Calculated properties

monoclinic hafnium oxide, substitutional Ag on the Hf site, charge -3 by r2SCAN meta-GGA (remark: such values missed their lab check) -> initial-state O 1s binding-energy shift from the perfect crystal (one atom 2.3 Å from the defect's centre, the 3rd highest in value of 3 sorts there) -1.20 eV, initial-state O 1s binding-energy shift from the perfect crystal (one atom 2.3 Å from the defect's centre, the 2nd highest in value of 3 sorts there) -1.12 eV, initial-state O 1s binding-energy shift from the perfect crystal (one atom 2.3 Å from the defect's centre, the highest in value of 3 sorts there) -0.99 eV, initial-state O 1s binding-energy shift from the perfect crystal (one atom 2.4 Å from the defect's centre) -0.93 eV, initial-state O 1s binding-energy shift from the perfect crystal (one atom 2.5 Å from the defect's centre, the lower in value of 2 sorts there) -1.18 eV, initial-state O 1s binding-energy shift from the perfect crystal (mean over 2 atoms 2.5 Å from the defect's centre, the higher in value of 2 sorts there) -1.12 eV
α-quartz SiO2 (P3221), N on O's site next to interstitial Cu, charge 0 by r2SCAN meta-GGA (remark: such values missed their lab check) -> initial-state O 1s binding-energy shift from the perfect crystal (one atom 3.2 Å from the defect's centre) 0.04 eV, initial-state O 1s binding-energy shift from the perfect crystal (mean over 2 atoms 3.4 Å from the defect's centre) -0.37 eV
monoclinic HZO (Pc), substitutional Ge on the Hf site, polar orthorhombic phase, Hf and Zr in alternate (001) planes, charge 0 by r2SCAN meta-GGA (remark: such values missed their lab check) -> initial-state O 1s binding-energy shift from the perfect crystal (one atom 1.9 Å from the defect's centre, the lower in value of 2 sorts there) 0.17 eV, initial-state O 1s binding-energy shift from the perfect crystal (mean over 2 atoms 1.9 Å from the defect's centre, the higher in value of 2 sorts there) 0.33 eV, initial-state O 1s binding-energy shift from the perfect crystal (mean over 2 atoms 2.0 Å from the defect's centre) 0.19 eV, initial-state O 1s binding-energy shift from the perfect crystal (one atom 2.2 Å from the defect's centre) -0.02 eV, initial-state O 1s binding-energy shift from the perfect crystal (one atom 2.8 Å from the defect's centre) -0.61 eV, initial-state O 1s binding-energy shift from the perfect crystal (one atom 3.2 Å from the defect's centre) 0.06 eV
α-Al2O3 (R-3c), Cl on O's site next to Cl on O's site, charge +2 by r2SCAN meta-GGA (remark: such values missed their lab check) -> initial-state O 1s binding-energy shift from the perfect crystal (one atom 1.8 Å from the defect's centre) 0.92 eV, initial-state O 1s binding-energy shift from the perfect crystal (one atom 2.2 Å from the defect's centre) 0.88 eV, initial-state O 1s binding-energy shift from the perfect crystal (one atom 2.3 Å from the defect's centre, the lower in value of 2 sorts there) -0.43 eV, initial-state O 1s binding-energy shift from the perfect crystal (one atom 2.3 Å from the defect's centre, the higher in value of 2 sorts there) 0.83 eV, initial-state O 1s binding-energy shift from the perfect crystal (mean over 2 atoms 3.5 Å from the defect's centre) 1.33 eV, initial-state O 1s binding-energy shift from the perfect crystal (one atom 3.7 Å from the defect's centre) 1.22 eV
monoclinic ZrO2 (P21/c), F on O's site next to N on O's site, charge 0, on the O site with 3 Zr at 2.05 to 2.16 Å and the O site with 4 Zr at 2.15 to 2.27 Å by r2SCAN meta-GGA (remark: such values missed their lab check) -> initial-state O 1s binding-energy shift from the perfect crystal (mean over 2 atoms 2.7 Å from the defect's centre) -0.01 eV, initial-state O 1s binding-energy shift from the perfect crystal (one atom 2.8 Å from the defect's centre) -0.02 eV, initial-state O 1s binding-energy shift from the perfect crystal (one atom 2.9 Å from the defect's centre) 0.00 eV, initial-state O 1s binding-energy shift from the perfect crystal (mean over 3 atoms 3.1 Å from the defect's centre) -0.01 eV, initial-state O 1s binding-energy shift from the perfect crystal (one atom 3.3 Å from the defect's centre) 0.05 eV, initial-state O 1s binding-energy shift from the perfect crystal (one atom 3.9 Å from the defect's centre) 0.16 eV
beta-gallium oxide (C2/m), substitutional C on the O site neighboring substitutional C on the O site, charge +2, on the O site with 3 Ga at 1.84 to 1.94 Å by r2SCAN meta-GGA (remark: such values missed their lab check) -> initial-state O 1s binding-energy shift from the perfect crystal (one atom 2.7 Å from the defect's centre) 0.67 eV, initial-state O 1s binding-energy shift from the perfect crystal (mean over 2 atoms 2.8 Å from the defect's centre) 0.65 eV, initial-state O 1s binding-energy shift from the perfect crystal (one atom 3.3 Å from the defect's centre) 0.79 eV, initial-state O 1s binding-energy shift from the perfect crystal (one atom 3.5 Å from the defect's centre) 1.19 eV, initial-state O 1s binding-energy shift from the perfect crystal (one atom 3.6 Å from the defect's centre) 0.89 eV, initial-state O 1s binding-energy shift from the perfect crystal (one atom 3.7 Å from the defect's centre) 0.91 eV
bixbyite In2O3 (Ia-3), Zn on In's site, charge -1, on the In site with 6 O at 2.18 Å by r2SCAN meta-GGA (remark: such values missed their lab check) -> initial-state O 1s binding-energy shift from the perfect crystal (mean over 6 atoms 2.2 Å from the defect's centre) -0.66 eV
monoclinic IGZO (P2/m), O self-interstitial neighboring substitutional Sn on the In site, Ga and Zn ordered in rows, charge +1, on the In site with 6 O at 2.15 to 2.21 Å and the O site with 1 Ga at 1.94 Å and 3 In at 2.21 to 2.23 Å by r2SCAN meta-GGA (remark: such values missed their lab check) -> initial-state O 1s binding-energy shift from the perfect crystal (one atom 1.0 Å from the defect's centre) 2.06 eV, initial-state O 1s binding-energy shift from the perfect crystal (one atom 1.5 Å from the defect's centre) 1.86 eV, initial-state O 1s binding-energy shift from the perfect crystal (one atom 2.1 Å from the defect's centre) 0.84 eV, initial-state O 1s binding-energy shift from the perfect crystal (one atom 2.3 Å from the defect's centre) 0.64 eV, initial-state O 1s binding-energy shift from the perfect crystal (mean over 2 atoms 2.7 Å from the defect's centre) 0.53 eV, initial-state O 1s binding-energy shift from the perfect crystal (one atom 2.8 Å from the defect's centre) 0.28 eV
rutile TiO2 (P42/mnm), Y on Ti's site, charge -1 by r2SCAN meta-GGA (remark: such values missed their lab check) -> initial-state O 1s binding-energy shift from the perfect crystal (mean over 2 atoms 2.1 Å from the defect's centre) -0.16 eV, initial-state O 1s binding-energy shift from the perfect crystal (mean over 4 atoms 2.2 Å from the defect's centre) -0.32 eV, initial-state O 1s binding-energy shift from the perfect crystal (mean over 4 atoms 3.4 Å from the defect's centre) 0.09 eV